PET-OMAD-S+D3(BJ) (machine-learned potential) run on monoclinic In₃GaTeSe₃ (Pm), Pm atomic arrangement with 33% mixed pairs finished: relative energy taking the Pm atomic ordering with 39% unlike-species pairs as zero = -3.225 meV atom⁻¹